Compound  Symmetry  Theory  Remark  Result
M'-type lutetium tantalate  -  PET-OMAD-S (machine-learned potential)  doubtful: this method may have relaxed the cell to another structure than the given one; without LO-TO splitting  top zone-centre optical mode 760 cm^-1
Ti4S7O  P1  PBEsol  -  lowest zone-centre optic mode frequency (negative when imaginary) -32.62 cm^-1
tetragonal Ta5W  No. 123  HSE06  -  density of states within about 0.2 eV of the Fermi energy 0.987 states/eV per atom
tetragonal ordered Ti3Ni2In0.5Ga0.5  No. 139  PBEsol  -  speed of sound (longitudinal, polycrystalline) 5.563 km/s; transverse acoustic velocity v_T in polycrystalline form 2.688 km/s; Debye temperature Θ_D from the average sound velocity 369.9 K